r2SCAN gives a Zn atom (neighbours O at 1.94, 2.04 and 2.06 Å; nearest metal Ga at 2.76 Å; 1.94 Å from the defect) at an O vacancy (charge +1; the missing O was bonded to 1 Ga and 2 Zn; nearest metals Ga at 1.6 Å, Zn at 1.9 Å, Ga at 3.0 Å, Zn at 3.2 Å and Ga at 3.7 Å) in amorphous InGaZnO4 of low density (5.53 g/cm³) (remark: a learned potential made the glass; this form is never the stable one in HSE06) a s-projected atomic spin population (PAW sphere) of 0.073 electrons, an atomic p spin population (PAW sphere) of 0.057 electrons and a d component of the site-projected spin magnetisation (PAW sphere) of 0.002 electrons.